Calculated properties

PET-OMAD-S (machine-learned potential) run on TiZnCu (space group P6/mmm) (remark: without LO-TO splitting) finished: highest phonon wavenumber at q = 0 (without LO–TO splitting) = 291 cm^-1